Computed values

## oxidation of the Si–Ge bond in SiH3-GeH3 (a cluster model of SiGe) by aqueous H2O2 in the presence of NH3, alternative pathway (not the lowest found), stepwise oxidation, +3 explicit H2O, 1 M etchant preassociated
ωB97M-V/SMD//B3LYP-D4 results
remark: this method missed its lab check; the vibrations don't confirm a saddle; ωB97M-V's barriers for Ge and SiGe are far above those from measured etch rates
Gibbs energy barrier at 25 °C (largest rise from the reactants or any minimum reached first): 96.7 kJ/mol